Calculated properties

crystal, symmetry, case, theory, result, experiment
tetragonal SrSnO2, "P4mm, no. 99", on the lattice of BaSnO2, DFT (PBEsol), nearest-neighbor distance averaged over all atoms 2.296 angstrom; average nearest-neighbor distance at the 4-coordinate Sr site 2.471 angstrom, -
metacinnabar (HgS), -, -, DFT (PBEsol), nearest-neighbor distance averaged over all atoms 2.550 angstrom; unit-cell parameter a 5.889 angstrom; average nearest-neighbor distance at the 4-coordinate S site 2.550 angstrom, "a = 5.84 Å (β, zincblende, 298 K)"
orthorhombic InOF, "Fddd, no. 70", "+1.5% biaxial strain in the (010) plane, other dimensions held", DFT (PBE), nearest-neighbor distance averaged over all atoms 2.181 angstrom; distance from fluorine to the closest atom in its first coordination shell 2.168 angstrom; longest F–X distance (X = first-shell neighbor) 2.168 angstrom, -
tetragonal Sr2NbTiO6, "P4/mmm, no. 123", "+4.5% biaxial strain in the (001) plane, other dimensions held", DFT (PBEsol), nearest-neighbor distance averaged over all atoms 2.171 angstrom; distance from oxygen to the closest atom in its first coordination shell 1.969 angstrom; longest O–X distance (X = first-shell neighbor) 2.069 angstrom, -